Calculated properties

With r²SCAN+rVV10, we obtain for a cluster of 6 Ni atoms on the bare NiAl(110) surface (lowest flat-lying form) a r_min(Ni-Ni) within the cluster of 2.35 Å, a nearest-neighbour distance to surface Al of 2.29 Å, a cluster charge by Bader (QTAIM) partitioning of -2.35 e, a μ_spin(cluster), Hirshfeld of 4.0 Bohr magnetons and a cluster–substrate binding energy excluding the relaxation of the detached cluster (positive = bound) of 12.30 eV.
Calculations on P on Si's site next to a vacancy of C in 4H-SiC in P63mc (4H polytype, charge +2, spin 1/2, on the quasi-cubic site of C and the quasi-cubic site of Si, about C3v symmetry, nucleus: P with 3 C at 1.81 Å, part of the defect and with the most spin) with r²SCAN on HSE06 geometries (remark: the isotropic part lacks core polarization) yield a ³¹P Fermi contact hyperfine constant of 1090 MHz and a b(³¹P) (A∥ = a + 2b) of 144 MHz.
With RPBE on rescaled PBEsol geometries, we obtain for the solute W on the (100) surface of Cu (copper) in Fm-3m (unreconstructed, with the step along [011], on the vicinal (9 -1 1) surface with terraces 11.4 Å wide, one W per 7.6 Å of step) (remark: not checked against measurements; relaxed with another moment than this method's) an energetic preference for the best step site over the best terrace site (positive for accumulation at steps) of 0.67 eV, a change in step energy per unit length on moving W from the terrace to the step of -86 meV/Å, a dilute-limit Boltzmann estimate of log10(best step site occupancy/best terrace site occupancy) at 25 °C of 11.3, a dilute-limit Boltzmann estimate of log10(best step site occupancy/best terrace site occupancy) at 200 °C of 7.1 and a dilute-limit Boltzmann estimate of log10(best step site occupancy/best terrace site occupancy) at 400 °C of 5.0.
With ωB97M-V//ωB97X-D3(BJ), we obtain for gaseous PdF2⁺ (cation of: palladium difluoride) (remark: a ground state's spin is unsure) a spin multiplicity of the ground state of 4.